When the prereaction complex for gas-phase formation of In(CH3O)2Cl and HCl from In(CH3O)Cl2 and CH3OH by protonolysis (singlet spin state) is calculated with ωB97X-D3(BJ), the In–Cl distance (bond broken in the reaction) is 2.32 Å, the Mayer bond order (MBO) of the In–Cl bond cleaved during the reaction is 0.98, the H–O distance (bond broken in the reaction) is 0.97 Å, the Mayer bond order (MBO) of the H–O bond cleaved during the reaction is 0.95, the In–O distance (bond formed in the reaction) is 2.27 Å and the Mayer bond order (MBO) of the In–O bond created during the reaction is 0.29.